First-principles data

1. Al ad-cluster of 3 atoms on Cu(111), lowest flat-lying form: r2SCAN+rVV10 shortest Al-Al distance within the cluster 2.69 Å, shortest distance to a surface Cu atom 2.39 Å, net Bader charge on the cluster 2.17 e, net Hirshfeld spin moment on the cluster 0.0 μB, adhesion energy against the free cluster frozen in this shape (positive if bound) 6.77 eV
2. free-standing InSe monolayer with an Cl adatom: dielectric-dependent range-separated hybrid r2SCAN most stable charge with Fermi level in mid gap 1 e, highest stable charge 1 e, lowest stable charge -1 e
3. the gas-phase reaction SiMe3(vinyl) → SiHMe3 + C2H2: transition-state theory on ωB97M(2)//PBE0-D3(BJ) (remark: not checked against measurements) log10 of the high-pressure rate constant in s⁻¹ (200 °C) -27.7, log10 of the high-pressure rate constant in s⁻¹ (300 °C) -20.5, log10 of the high-pressure rate constant in s⁻¹ (400 °C) -15.4
4. Ir2Ca2Si (#15), r2SCAN structure, axes b < c < a: PBEsol + Boltzmann transport with a constant relaxation time (remark: the same calculation in r2SCAN missed its lab check on Hall coefficients for a constant mean free path; so anisotropic that a polycrystal's value can lie far from the mean) ordinary weak-field Hall coefficient at 295 K (negative if electron-like) (averaged over directions) 3.27 ×10⁻¹⁰ m³/C